First-principles data

PBEsol on r²SCAN geometries predicts that La on W's site in amorphous W50Si20N30 (mean over sites) (remark: not checked against measurements; a learned potential made the glass; the glass settled further at some sites; some hops differ from the host atom's; sites were chosen for an easy hop of the host's atom) has an E_bind to an adjacent W vacancy (> 0 for attraction) of 1.90 eV.
HSE06 gives interstitial H near the interface of SiO2 on Si(110) (1.3 Å into the amorphous SiO2 from interface 1, bonded to 2 Si at charge +1, bonded to 1 Si at charge -1, Fermi level at the VBM of Si, against H2 molecules) (remark: one site in one model; its rebonding leaves an atom further out short of a bond; not checked against measurements) a defect formation energy in charge state 0 of 1.46 eV and a defect formation energy in charge state -1 of 2.10 eV.
HSE06 on r²SCAN geometries predicts that an O atom (bonded to 2 In and 2 Ga at 1.86 to 2.37 Å) in a-In–Ga–Zn–O with cation ratio In:Ga:Zn = 3:2:1 (defect-free, quenched sample 8) (remark: such values missed their lab check; a learned potential made the glass; the sign means little, as η is near 1) has a ¹⁷O quadrupole coupling constant (C_Q) of 3.15 MHz.
r²SCAN+rVV10//rev-vdW-DF2 gives atomic H adsorbed on Si-terminated CoSi2(111) precovered with 3.4 (EtCp) per nm² (1.49 nm² cell) (remark: the same calculation in rev-vdW-DF2 missed its lab check on clean surfaces; the layer has a lower arrangement that the search missed; the clean surface's cell may differ in width) an adsorption energy relative to that on the clean surface (positive = destabilized) of -0.18 eV.
HSE06 on r²SCAN geometries gives an O atom (bonded to 1 In and 2 Ga; 3.07 Å from the defect) at an O vacancy with one H 3.9 Å away (charge -1; as H on metal; the missing O was bonded to 1 In, 2 Ga and 1 Zn; the metals nearest to the vacant site are Zn at 1.5 Å, Ga at 1.8 Å, Ga at 2.1 Å, Zn at 2.6 Å and In at 3.6 Å) in a-In–Ga–Zn–O with cation ratio In:Ga:Zn = 2:3:1 (remark: such values missed their lab check; a learned potential made the glass; metals trap two of the electrons, and in HSE06 such forms are almost never as stable as charge +1) a ¹⁷O quadrupole coupling constant (C_Q) of 5.55 MHz.
HSE06 predicts that Ga-site B (B_Ga) in monoclinic Ga2O3 (on the 4i site with 4 O neighbours at a mean 1.85 Å) has a reorganisation energy λ for electron capture by a centre of charge +1 of 1.33 eV, an average phonon energy for electron capture in charge state +1 of 61 meV, a HR factor S, lower limit (e⁻ capture, charge state +1) of 21.9, a classical CC-diagram barrier to nonradiative electron trapping by a defect of charge +1 of 0.76 eV and a photoluminescence peak energy for radiative recombination of a conduction-band electron with the defect in charge state +1 of 2.01 eV.
r²SCAN+rVV10//rev-vdW-DF2 gives CHCCCHCCHO* dissociation to CHCCCHCCO* + H* at the (100) surface of iridium (remark: the same calculation in rev-vdW-DF2 missed its lab check) an activation energy (E_a) relative to the adsorbed reactant state of 0.83 eV.
B3LYP-D4/C-PCM gives the fourth intermediate in the aqueous cleavage of the Si-O bond of SiF3-OSiH3 (a cluster model of SiO2) by H3PO4 (1 further explicit water, etchant at 1 mol/L, associative path; at this point: adduct) an interatomic distance r(Si-O) for the bond to the departing group of 1.934 Å.
HSE06 on r²SCAN geometries predicts that an O atom (bonded to 1 In and 2 Ga; 2.60 Å from the defect) at an O vacancy holding two H (charge 0; as two H on metals; the missing O was bonded to 2 In and 1 Ga; nearest metals Ga at 1.7 Å, In at 2.2 Å, In at 2.2 Å, In at 3.6 Å and Ga at 3.7 Å) in a-InGaO (In:Ga = 1:1) (remark: such values missed their lab check; a learned potential made the glass) has a ¹⁷O quadrupole coupling constant (C_Q) of 5.77 MHz.
DD-PBE0 on HSE06 geometries gives the La-vacancy pair (La_Zr–v_O) in zircon-type ZrSiO4 (charge -2, spin 1/2, about Cs symmetry, nucleus: La with 7 O at 2.33 to 2.60 Å, part of the defect, 3.49 Å from the atom with the most spin) (remark: hardly checked against measurements for such a metal; the isotropic part lacks core polarization) an isotropic part of the ¹³⁹La hyperfine tensor of -34.0 MHz and a ¹³⁹La dipolar hyperfine term A_dip (A∥ = A_iso + 2A_dip) of -5.41 MHz.
HSE06 at r²SCAN's lattice predicts that the N-vacancy pair (N_O–v_Sc) in bixbyite Sc2O3 (charge 0, C1 symmetry, local vibrational mode: the only one, mainly a stretch of O-N) (remark: its lab check passed, but had no case like this) has a wave number within the harmonic approximation of 1527 cm-1.
HSE06 + one-dimensional multiphonon theory gives Ge on Si's site next to Sn on Si's site in α-quartz SiO2 in P3221 (net spin 1 μB at charge -1 and 0 μB at charge -2) (remark: the same atoms are lower as another defect; the repulsion is overstated; such values missed their lab check badly, and real capture can be far faster) a direct multiphonon electron capture cross-section at room temperature, charge state -1 of 3.4e-18 cm², a direct multiphonon electron capture cross-section at 150 K, charge state -1 of 1.7e-19 cm², a direct multiphonon electron capture cross-section at 450 K, charge state -1 of 1.3e-17 cm², a C_n (300 K, direct multiphonon capture, defect charge q = -1 before capture) of 5.7e-11 cm³/s and an activation energy of the electron capture cross-section near 300 K, charge state -1 of 0.09 eV.
r²SCAN on r²SCAN+rVV10 geometries gives the reaction Mg-O + NH3 → Mg-NH2 + H-O of one molecule with one Mg-O bond in a-MgSiO3 (at one 2.19 Å bond picked as typical, with the attacked Mg bonded to 6 O, and the leaving O to 1 Si and 3 Mg at angles of 90°, 90° and 99° to the bond) (remark: not checked against measurements; a learned potential made the glass; other bonds change too; the search is unsure in glasses with a metal) an initial-state energy (molecule next to the bond) referenced to the free gas and the bare glass of -0.70 eV.
LAK on r²SCAN geometries predicts that magnesium-doped AlP (F-43m) with a dopant concentration of 7.6×10²⁰ atoms/cm³ (3.12% of the aluminum replaced) (periodic array of neutral dopants, at the undoped r2SCAN lattice, no spin-orbit coupling) (remark: the same calculation in HSE06 missed its lab check) has a plasma effective mass of holes (undoped host, rigid bands, same carrier density) of 0.671 m₀ and an unscreened plasma frequency ħω_p (rigid-band model of the undoped host, same hole density) of 1.25 eV.
HSE06 ΔSCF on r²SCAN+rVV10 geometries predicts that a Si atom (in ClH2Si; bonded to 2 H and Cl, and to N of the surface) of the adsorbed product of the step N-H* + SiH2Cl2 → N-SiH2Cl* + HCl on Si(100)-(2×1) with every dimer capped by one NH2 and one H, the NH2 groups aligned on one side of the row (coverage 0.85 per nm²) (remark: its lab check passed, but had no case like this; the product may have lower forms) has a Si 2p3/2 binding energy (referenced to the vacuum level of the adsorbate-free surface, calibrated to one measured line) of 106.04 eV and a binding energy offset of the silicon 2p3/2 photoemission peak from the substrate's own peak of 2.68 eV.
LAK on r²SCAN geometries predicts that an O atom (bonded to 2 In and 1 Zn; 3.99 Å from the defect) at interstitial H (charge -1; as a hydroxyl; nearest metals In at 2.5 Å, In at 2.6 Å, In at 2.6 Å, Ga at 2.7 Å and Zn at 3.0 Å) in a-In–Ga–Zn–O with cation ratio In:Ga:Zn = 5:1:3 (remark: such values missed their lab check; a learned potential made the glass; it may ionize in a larger cell; metals trap two of the electrons, and in HSE06 such forms are almost never as stable as charge +1) has a ¹⁷O quadrupole coupling constant (C_Q) of 2.76 MHz.